We ran PBEsol+SOC on W2FeB2 (P4/mbm) (+1.5% uniaxial strain along [001]) and found that its mean density of states in a window of roughly ±0.2 eV centred on E<sub>F</sub> is 0.517 states/eV per atom, its maximum local spin moment is 1.494 Bohr magnetons and its largest absolute orbital contribution to an atom's magnetic moment is 0.104 Bohr magnetons.

We ran DFT (PBEsol) on CrNi6Si (P4/mmm) and found that its mean density of states in a window of roughly ±0.2 eV centred on E<sub>F</sub> is 0.932 states/eV per atom, its electron spin polarization in an energy window around E<sub>F</sub> is 59.36 % and its maximum local spin moment is 1.755 Bohr magnetons.